Crystal  Space group  Theory  Remark  Result
Fe3GeO6  C2, no. 5  r²SCAN+U  -  cell volume per atom 11 A^3/atom
VSiO4  I4_1md, no. 109  r²SCAN+U  the magnetic order is undecided  largest local moment 0.81 μB; magnetization 0.22 T; FM stabilisation energy against the most favourable competing order 0.0 meV per magnetic atom